{"formula": "a free-standing (101) film of 6 cation layers cut from tetragonal (P42/nmc) ZrO2", "case": "indexed on a 3.6 × 3.6 × 5.2 Å cell, 1×2 cell, bare", "xc": "PBEsol on r²SCAN+rVV10 geometries", "remark": "not checked against measurements", "surface energy (mean of both faces) [J/m2]": 1.17, "energy relative to the bulk monoclinic (P21/c) phase [meV per cation]": 354.3, "energy of the crystal that it was cut from relative to the bulk monoclinic (P21/c) phase [meV per cation]": 78.7, "magnitude of the difference between its faces' vacuum levels [eV]": 0.00}
{"formula": "bimolecular gas-phase abstraction step SiH₃ + SiBr₄ → SiH₃Br + SiBr₃", "xc": "ωB97X-D3(BJ)", "reaction entropy at 298 K and 1 bar [J/(mol K)]": 24.2, "zero-point contribution to the reaction enthalpy [kJ/mol]": 8.1}
{"formula": "the aqueous cleavage of the Si-C bond of Si(OH)3-CH2SiH3 (a cluster model of SiC or SiCO) by HF2⁻", "case": "3 further explicit waters, etchant at 1 mol/L, an alternative to the lowest path found, dissociative path", "xc": "PBE0-D3(BJ)/SMD//B3LYP-D4", "remark": "this method missed its lab check", "Gibbs energy barrier at 25 °C (largest rise from the reactants or any minimum reached first) [kJ/mol]": 167.2}
{"formula": "bixbyite In₂O₃", "case": "defect pair of a titanium atom occupying an indium lattice site and an oxygen self-interstitial, most stable configuration of each charge state", "xc": "DFT-HSE06", "remark": "the supercell may bias an open shell's anisotropy; not checked against measurements", "slope of the formation energy with tensile biaxial strain in the (001) plane (charge +2, Fermi level at the valence band top, minimum over orientations) [meV/%]": -52, "slope of the formation energy with tensile biaxial strain in the (001) plane (charge +2, Fermi level at the valence band top, maximum over orientations) [meV/%]": -6, "slope of the formation energy with tensile strain under uniaxial stress along [110] (charge +2, Fermi level at the valence band top, minimum over orientations) [meV/%]": -42, "slope of the formation energy with tensile strain under uniaxial stress along [110] (charge +2, Fermi level at the valence band top, maximum over orientations) [meV/%]": 7}
{"formula": "amorphous In-Ga-Zn oxide (In:Ga:Zn = 2:1:1)", "case": "Ga atom (bonded to 5 O; 1.96 Å from the defect) at an O vacancy (charge +2; the missing O was bonded to 1 In, 1 Ga and 2 Zn; nearest metals Zn at 1.9 Å, Ga at 2.0 Å, In at 2.0 Å, Zn at 2.7 Å and Zn at 3.7 Å)", "xc": "DFT-r2SCAN", "remark": "such values missed their lab check; a learned potential made the glass; includes a lasting rearrangement of the glass", "quadrupole coupling C_Q of ⁷¹Ga [MHz]": 26.9, "field-gradient asymmetry η": 0.21}
{"formula": "Ru(0001) (clean surface)", "case": "C atom (in C8H8O2Ru; bonded to O and Ru, and to 3 Ru of the surface; one of 2 alike) of reacted tricarbonyl(1,3-cyclohexadiene)ruthenium (split into C8H8O2Ru (on Ru) and CO (on Ru)), adsorbate coverage of 0.99 per nm²", "xc": "RPBE ΔSCF on r²SCAN+rVV10 geometries", "remark": "not checked against measurements; other products may be lower", "core-level C 1s binding-energy shift (relative to C bonded to O and Ru in gaseous Ru(chd)(CO)3, after adding the adsorbate-free surface's work function) [eV]": -2.62}
{"formula": "cubic Sc₂O₃", "sg": "Ia-3", "case": "phosphorus atom occupying an oxygen lattice site", "xc": "DFT-HSE06", "remark": "a further charge may be stable; not checked against measurements", "highest stable charge [e]": 5, "lowest stable charge [e]": -1}
{"formula": "amorphous In-Ga-Zn oxide (In:Ga:Zn = 1:3:2)", "case": "In atom (bonded to 5 O; 3.02 Å from the defect) at an O vacancy holding one H (charge -1; as H on metal; the missing O was bonded to 2 In, 1 Ga and 1 Zn; nearest metals Ga at 1.8 Å, In at 1.9 Å, Zn at 2.6 Å, In at 3.0 Å and Ga at 3.6 Å)", "xc": "DFT-r2SCAN", "remark": "not checked against measurements; a learned potential made the glass; it may ionize in a larger cell; metals trap two of the electrons, and in HSE06 such forms are almost never as stable as charge +1; without the cell's charged background, about 0.2 eV higher per unit of positive charge; with the core hole its sign may differ", "initial-state In 1s binding-energy shift (relative to its element's mean in the defect-free film) [eV]": 0.00, "initial-state In 1s binding-energy shift (relative to the same atom without the defect) [eV]": -0.19}